DFT results

The point defect Te_Sb in In2PSb (P3m1, trigonal) ((0001)-oriented, in-plane biaxial strain of +0.5%, 1 of 9 sites doped) was studied in DFT-LDA, where its density of states within about 0.4 eV of the Fermi energy equals 0.112 states/eV per atom.

N substituting for C in MgCNi3 (R-3m) (1 in 7) was studied in r2SCAN meta-GGA (remark: doubtful), where its density of states within about 0.4 eV of the Fermi energy equals 0.635 states/eV per atom.

La4Se3S (Pm-3m) was studied in r2SCAN meta-GGA, where its density of states within about 0.4 eV of the Fermi energy equals 0.584 states/eV per atom.

Within r2SCAN+D3(BJ), In2Sb2SeTe5 (Cm, monoclinic) (remark: doubtful) is found to have a density of states within about 0.4 eV of the Fermi energy of 0.206 states/eV per atom.

The point defect Br_Se (site 1 of 4) in TaNbS2Se2 (P3m1, trigonal) (25% Br doping) was studied in DFT (PBEsol) (remark: doubtful), where its density of states within about 0.4 eV of the Fermi energy equals 0.553 states/eV per atom.

Within DFT (PBE), the point defect Sb_Ge (site 1 of 5) in SnGe (Cm, monoclinic) (1/15 substitution) is found to have a density of states within about 0.4 eV of the Fermi energy of 0.202 states/eV per atom.

Within DFT-LDA, the neutral point defect V_Te in Ni2SbTe2 (P63/mmc, hexagonal) (periodic cell with 30 atoms) is found to have a density of states within about 0.4 eV of the Fermi energy of 0.580 states/eV per atom.

Substitutional vanadium in hexagonal close-packed Ti (1/36 substitution) was studied in r2SCAN meta-GGA, where its density of states within about 0.4 eV of the Fermi energy equals 1.104 states/eV per atom.

Within DFT (PBEsol), LaRu3Si2 (P6/mmm, hexagonal) is found to have a density of states within about 0.4 eV of the Fermi energy of 0.841 states/eV per atom.

NiAs-type ZrTe was studied in DFT (PBE), where its density of states within about 0.4 eV of the Fermi energy equals 0.456 states/eV per atom.

Within DFT-LDA, ScNi6C2TeS (Pm) is found to have a density of states within about 0.4 eV of the Fermi energy of 0.529 states/eV per atom.

Within GFN1-xTB (tight binding), the neutral point defect V_Se in NbWS2Se2 (P-6m2, hexagonal) (periodic cell with 24 atoms) (remark: doubtful: it relaxed to a cell whose proportions differ from the given one's by over 8%) is found to have a density of states within about 0.4 eV of the Fermi energy of 0.556 states/eV per atom.

Within WC, a neutral Sn-on-Mg antisite in Mg3Sn (Pm-3m) (32-atom cell) (remark: doubtful) is found to have a density of states within about 0.4 eV of the Fermi energy of 0.403 states/eV per atom.

Within GFN1-xTB (tight binding), LiTi2O4 (I41/amd, tetragonal) is found to have a density of states within about 0.4 eV of the Fermi energy of 0.502 states/eV per atom.

Zr2BC (R-3m, rhombohedral) was studied in PW91, where its density of states within about 0.4 eV of the Fermi energy equals 0.392 states/eV per atom.

Within DFT (PBEsol), MoRe3S4Te4 (R3m, rhombohedral) (remark: doubtful) is found to have a density of states within about 0.4 eV of the Fermi energy of 0.251 states/eV per atom.